beta-gallium(III) oxide, Ga-site Re, q = +1, S = 3/2, 6-fold coordinated Ga site with a mean O–Ga distance of 2.00 Å, approximate Cs symmetry by DD-PBE0 on HSE06 geometries -> net spin on all the Ga atoms 0.07 electrons, net spin on all the O atoms 0.61 electrons, net spin on all the Re atoms 2.32 electrons